Computed values

r2SCAN-D4//ωB97X-D3(BJ) predicts that the dissociative attachment reaction e⁻ + [MgBr2]2(g) → MgBr2⁻(g) + MgBr2(g) (remark: not checked against measurements) has an Eth (thermochemical, 0 K) of 0.39 eV.

CCSD(T)//ωB97X-D3(BJ) predicts that the dissociative (e,2e) ionization of gas-phase GeF(OH)2 to OH⁺ and neutral GeF(OH) (remark: not checked against measurements) has an Eth (thermochemical, 0 K) of 14.91 eV.

PBEsol on r2SCAN geometries gives an extra Mo atom in organosilicate glass (SiCOH) with one methyl group to three Si (charge 0, mean over cells' lowest sites) (remark: not checked against measurements; the glass is a bond-switching model) a dissolution energy relative to bulk Mo of 5.88 eV and an E_sol (ref. free Mo atom) of -1.24 eV.

rev-vdW-DF2//r2SCAN+rVV10 predicts that the reaction [C4H9S]* + AlCl3 → Cl* + [C4H9S]AlCl2 at a full inhibitor layer of butanethiol (bound by BuSH → C4H9S* + ½ H2; 5.7 per nm²) on clean ruthenium (0001) surface (1.57 nm² of surface per supercell) (remark: not checked against measurements; the separated products may be too high) has a reaction energy including product desorption, relative to the separated reactants of 1.29 eV.

PBEsol + Boltzmann transport with a constant mean free path gives B33 PtHf (r2SCAN-optimized geometry with lattice parameters a < c < b) (remark: the same calculation in r2SCAN missed its lab check; the lattice has imaginary phonons at 295 K in one or more functionals) an ordinary Hall coefficient R0 at 295 K in a weak field parallel to a (negative for electron-like carriers) of -2.43 ×10⁻¹⁰ m³/C, a low-field Hall coefficient R0 for H ∥ b at T = 295 K of -1.15 ×10⁻¹⁰ m³/C, an initial slope dρ_H/dB of the ordinary Hall resistivity at 295 K for B ∥ c (negative if electron-like) of -0.322 ×10⁻¹⁰ m³/C and an ordinary Hall coefficient R0 in the weak-field limit at 295 K, averaged over directions (negative for electron-like carriers) of -1.30 ×10⁻¹⁰ m³/C.

RPBE//rev-vdW-DF2 gives the reaction Mo(CH2CHCH2)2* + O* → Mo(CH2CHCH2)(CH2CHCH)* + OH* on Mo(110) (remark: this method puts whole depositions too far uphill) an energy of reaction with all species adsorbed separately of 0.84 eV.

r2SCAN+rVV10 predicts that single Ir atom on freestanding 1H-WSe2 monolayer with one Se vacancy in the top Se layer (remark: not checked against measurements; from below, a trap on the path costs more to leave) has a crossing barrier from the upper face to the lower face, with the landed adatom as initial state of 3.48 eV and a crossing barrier from the lower face to the upper face, with the landed adatom as initial state of 0.25 eV.

HSE06 ΔSCF on r2SCAN+rVV10 geometries gives an N atom (bonded to 2 C and Ta, and to Si of the surface; N-C 1.49 to 1.50 Å, N-Ta 2.18 Å, N-surface Si 2.00 Å) of intact adsorbed Ta(NMe2)5 on clean Si(100)-p(2×2) with buckled dimers (θ = 0.85 nm⁻²) (remark: its lab check passed, but had no case like this; partly dissociated, with a bond stretched by over 18%; at best metastable, as a reacted form is lower) a N 1s core-electron binding energy (CEBE) from the adsorbate-free substrate's vacuum level on a scale anchored to one measured line of 405.58 eV.

vdW-DF2 predicts that InMe3 adsorbed on bare Ni(111) (coverage 1.20 per nm², reacted: split into InCH3 (on Ni) and 2 × CH3 (on Ni), 2 In-C bonds opened) (remark: the same calculation in r2SCAN+rVV10 missed its lab check; other products may be lower) has a reactive chemisorption energy, gas-phase reference (negative = exothermic) of -1.45 eV.

rev-vdW-DF2 predicts that gaseous GaC7H19N2, the monomer of Ga2(C7H17N2)2H4 (C7H17N2 has SMILES CN(C)CC(C)(C)C[NH-]) (from the crystal with space group P21/c, 2 formula units per primitive cell) has a net dipole moment of 4.44 D.

r2SCAN+rVV10 predicts that atomic Cl adsorbed on fluorinated bixbyite In2O3(111), with 3.4 bridging F per nm² (θ = 0.56 nm⁻²) (remark: not checked against measurements; the gap nearly closes, so it's sensitive to the cell and method) has an adsorption energy (negative if bound) of -1.43 eV and an adsorption energy referenced to half a gas-phase Cl2 molecule of -0.12 eV.

r2SCAN+rVV10 predicts that the reaction hexyne → C6H10* (in which its C bonds to the surface's N; hexyne = 3-hexyne) on clean TiN (100) facet (1.16 nm² of surface per supercell) (remark: not checked against measurements) has an E(adsorbed products) − E(separated reactants) of -0.85 eV.